Computed values

With HSE06, we obtain for tetragonal Ba4GeP (No. 123) (+5.4% [110]/[001] shear strain) a minimum optical phonon frequency ω_min at the Γ point (imaginary modes negative) of 31.56 cm⁻¹.

Calculations on hexagonal AgKF2 (No. 194) (biaxially strained by -3% in the (11-20) plane) with r2SCAN+D3(BJ) (remark: without LO-TO splitting) yield a highest Γ-point phonon frequency of 366 cm⁻¹.